Q: What does harmonic transition-state theory on rev-vdW-DF2 give for MoOCl2(a) → MoCl2(a) + O(a) on the Mo(321) facet (remark: this method missed its lab check on barriers)?
A: The base-10 logarithm of the forward reaction rate constant in s⁻¹ at 200 °C is 9.2, the base-10 logarithm of the forward reaction rate constant in s⁻¹ at 300 °C is 9.8, the base-10 logarithm of the forward reaction rate constant in s⁻¹ at 400 °C is 10.3 and the 300 °C reverse rate constant per site at unit coverages, log10(k/s⁻¹) is 5.5.